Simulation summary

r2SCAN+D3(BJ) run on 1T-TiS₂, -1% uniaxial strain along [0001] finished: calculated band gap = 0.15 eV; vs measured: unstrained TiS2 (C6 (CdI2 type), P-3m1): optical gap 0.7 eV (298 K, near-stoichiometric, slightly Ti-rich)
r²SCAN run on Mg2Al2CdS6 (C2/m) finished: calculated band gap = 2.31 eV